Calculated properties

Task: estimate the HSE06 on r2SCAN+rVV10 geometries result for a substrate-free ZrO$_{2}$ film 8 cation layers thick, cut parallel to the (001) plane of the tetragonal P42/nmc crystal (Miller indices referred to a 3.6 × 3.6 × 5.2 Å cell, 2 H$_{2}$O adsorbed per 26 Å² surface cell on each side) (remark: not checked against measurements; it may have no barrier to the lower form; sensitive to the arrangement of H; only metastable).
Answer: magnitude of the difference between its faces' vacuum levels 0.01 eV and change in ionisation energy from the bare film (from the bulk band edge, mean of both faces) -1.32 eV

Task: estimate the r2SCAN on r2SCAN+rVV10 geometries result for a slab model of the monoclinic HfO$_{2}$ (-111) surface (P21/c, free-standing, 5 cation layers) (each surface carrying 3 added HCl per 44 Å²) (remark: not checked against measurements; sensitive to the arrangement of H).
Answer: magnitude of the difference between its faces' vacuum levels 0.00 eV

Q: What does r2SCAN+rVV10 give for a slab model of the monoclinic Hf$_{0.5}$Zr$_{0.5}$O$_{2}$ (-111) surface (P21/c, free-standing, 5 cation layers) (Hf and Zr on alternating planes, each surface covered with 4 H$_{2}$O per 44 Å² cell) (remark: not checked against measurements; some molecules are loosely bound and turn easily; sensitive to the arrangement of H)?
A: The magnitude of the difference between its faces' vacuum levels is 0.03 eV and the change in ionisation energy from the bare film (from the bulk band edge, mean of both faces) is -1.65 eV.

Q: What does LDA on r2SCAN+rVV10 geometries give for a freestanding (100)-oriented brookite (Pbca) TiO$_{2}$ film 6 cation layers thick (Miller indices referred to a 9.2 × 5.4 × 5.1 Å cell, 1 HCl adsorbed per 28 Å² surface cell on each side) (remark: not checked against measurements; sensitive to the arrangement of H)?
A: The magnitude of the difference between its faces' vacuum levels is 0.01 eV.

Task: estimate the PBEsol on r2SCAN+rVV10 geometries result for a free-standing (10-10) film of 12 cation layers cut from α (corundum, R-3c) Al2O3 (indexed on a 4.8 × 4.8 × 13.0 Å cell, with 3 HCl taken up on each face per 62 Å² cell) (remark: not checked against measurements; sensitive to the arrangement of H).
Answer: magnitude of the difference between its faces' vacuum levels 0.00 eV

Task: estimate the PBEsol on r2SCAN+rVV10 geometries result for a free-standing (-201) film of 6 cation layers cut from β (C2/m) Ga2O3 (indexed on a 12.2 × 3.0 × 5.8 Å cell, 2×1 cell, with 2 H2O taken up on each face per 45 Å² cell) (remark: not checked against measurements; sensitive to the arrangement of H).
Answer: magnitude of the difference between its faces' vacuum levels 0.01 eV